First-principles data

Calculations on Ag on Zn's site next to Al on Zn's site in wurtzite ZnO (P63mc) (charge +1, spin 1/2, about C1 symmetry, nucleus: Zn with 4 O at 1.96 to 1.98 Å, 3.15 Å from the atom with the most spin) with HSE06 (remark: the sign means little, as η is near 1) yield a ⁶⁷Zn quadrupolar coupling constant CQ of -4.48 MHz and a η of 0.92.